Simulation summary

When a free-standing (001) film of 6 cation layers cut from polar orthorhombic (Pca21) HfO2 (polar axis c, at +1.5% biaxial strain, bare, faces named by its polarization as cut) is calculated with PBEsol on r2SCAN+rVV10 geometries (remark: not checked against measurements; the film left that phase as it relaxed, and what it became depends on the search), the excess energy per surface area (mean of both faces, relative to the equally strained crystal) is 1.509 J/m², the energy relative to the bulk monoclinic (P21/c) phase without strain is 504.4 meV per cation and the vacuum level at the polarization's positive face minus that at its negative face is 0.00 eV.
We ran one-shot HSE06 on r2SCAN+rVV10 orbitals and geometries on a Pca2_1 ZrO₂ (111) slab in vacuum (2 cation layers) (polar axis c, in-plane lattice relaxed, with areas as cut, bare, faces named by its polarization as cut) (remark: not checked against measurements; the film left that phase as it relaxed, and what it became depends on the search) and found that its excess energy per surface area (mean of both faces, relative to the crystal) is 0.795 J/m² and its energy relative to the bulk monoclinic (P21/c) phase is 630.0 meV per cation.